formula & symmetry & case & method & average nearest-neighbor distance ⟨d$_{NN}$⟩ [angstrom] & slab thickness between the outermost nuclei [angstrom] & min. internuclear distance [angstrom] \\
\hline
Sr4HgPb2 & R-3m & (11-20) surface, 8.5 Å film & r2SCAN & 3.418 & 5.761 & 3.362 \\